r²SCAN predicts that Gd2O3 in C2/m has a compression modulus of 143 GPa. As measured, Gd2O3 (cubic C-type, Ia-3) has a bulk modulus of 188 GPa (pressure derivative fixed at 4).